crystal  space group  case  functional  remark  result
NdFeO3  Pnma  (001) surface, ending in 2 O over O  r2SCAN+U  4f moments left out  local moment on the iron atoms nearest the surface 3.78 μB
A-site-ordered perovskite Fe$_{4}$Cu$_{3}$LaO$_{12}$  -  (100) facet, outermost layer a half-occupied layer of Fe, subsurface 2 O  r2SCAN+U  -  local moment on the iron atoms nearest the surface 3.56 μB
niobium(IV) fluoride (NbF$_{4}$)  I4/mmm, #139  (001) facet, outermost layer F, subsurface NbF$_{2}$  r2SCAN+rVV10  -  local moment on the niobium atoms nearest the surface 0.40 μB
low-temperature phase manganese bismuthide  P6$_{3}$/mmc, #194  (11$\bar{2}$2) facet, outermost layer a half-occupied layer of Mn, subsurface Bi  DFT (r2SCAN)  -  local moment on the manganese atoms nearest the surface 3.85 μB
Ce$_{4}$NS$_{3}$Cl$_{3}$  Cmc2$_{1}$, #36  (100) facet, outermost layer Cl (out of CeSCl), subsurface CeS (out of CeSCl) and Ce$_{2}$NSCl  DFT (r2SCAN)  -  local moment on the cerium atoms nearest the surface 0.94 μB
Sc$_{7}$NiCl$_{12}$  R$\bar{3}$, #148  (10$\bar{1}$0) facet, outermost layer Cl, subsurface Cl, Cl, a half-occupied layer of Sc, ScCl, Cl, ScCl and NiSc  DFT (r2SCAN)  -  local moment on the scandium atoms nearest the surface 0.01 μB
Na$_{2}$Cu(SO$_{4}$)$_{2}$·2H$_{2}$O  P2$_{1}$/c, #14  (100) facet, outermost layer a half-occupied layer of CuO$_{2}$, subsurface H  DFT (r2SCAN)  -  local moment on the copper atoms nearest the surface 0.62 μB
Rh2O3(II)-type iron sesquioxide  Pbcn, #60  (101) facet, outermost layer O, subsurface Fe  r2SCAN+U  -  local moment on the iron atoms nearest the surface 3.59 μB
InAg$_{2}$Gd  Fm$\bar{3}$m, #225  (111) facet, outermost layer a half-occupied layer of In, subsurface Ag  DFT (r2SCAN)  -  local moment on the gadolinium atoms nearest the surface 7.14 μB
NiBi$_{2}$O$_{6}$  P4$_{2}$/mnm, #136  (100) facet, outermost layer 3 O, subsurface Bi$_{2}$Ni  DFT (r2SCAN)  -  local moment on the nickel atoms nearest the surface 0.88 μB
CuAl2-type iron digermanide  -  (101) facet, outermost layer Ge, subsurface Fe  DFT (r2SCAN)  -  local moment on the iron atoms nearest the surface 2.31 μB
MgNiO2  P4/mmm  (110) surface, ending in MgNiO2 over MgNiO2  r2SCAN+U  -  local moment on the nickel atoms nearest the surface 1.64 μB
MnBa$_{2}$B$_{6}$O$_{12}$  R$\bar{3}$, #148  (0001) facet, outermost layer Ba, subsurface B$_{3}$O$_{6}$  r2SCAN+U  -  local moment on the manganese atoms nearest the surface 4.28 μB
SnFeRu$_{2}$  Fm$\bar{3}$m, #225  (111) facet, outermost layer a half-occupied layer of Fe, subsurface Ru  DFT (r2SCAN)  -  local moment on the iron atoms nearest the surface 3.30 μB; local moment on the ruthenium atoms nearest the surface 1.00 μB
Zr3Fe2Si3  Cmcm  (021) surface, ending in ZrFe over Si  DFT (r2SCAN)  -  local moment on the iron atoms nearest the surface 2.63 μB
MnMgBaF$_{7}$  P2$_{1}$/c, #14  (12$\bar{1}$) facet, outermost layer 4 F, subsurface F  r2SCAN+U  -  local moment on the manganese atoms nearest the surface 3.18 μB